First-principles data

TiPtS4 (C2/m), at p = 3 GPa | PBE+D3(BJ) | lattice constant a 21.75 Å | lattice constant b 3.509 Å | lattice constant c 5.606 Å | density 5.775 g/cm³ | mean distance to the nearest neighbour 2.316 Å | mean distance from the Ti site to its 6 nearest neighbours 2.434 Å
HfTa2Nb2C5 (R-3m), -1.5% biaxial strain in the (0001) plane | DFT-PBE | lattice constant a 3.143 Å | lattice constant c 39.44 Å | density 11.61 g/cm³ | mean distance to the nearest neighbour 2.230 Å | shortest distance from Hf to its first shell of neighbours 2.279 Å | longest distance from Hf to its first shell of neighbours 2.279 Å
Sc2GaAlN4 (R3m) | DFT-PBE | lattice constant a 3.089 Å | lattice constant c 30.02 Å | density 4.873 g/cm³ | mean distance to the nearest neighbour 2.160 Å | shortest distance from Al to its first shell of neighbours 2.112 Å | longest distance from Al to its first shell of neighbours 2.115 Å
ordered MoSe1.5Te0.5 (P3m1) | PBE+D3(BJ) | lattice constant a 3.331 Å | lattice constant c 12.96 Å | density 7.417 g/cm³ | mean distance to the nearest neighbour 2.562 Å | shortest distance from Se to its first shell of neighbours 2.528 Å | longest distance from Se to its first shell of neighbours 2.540 Å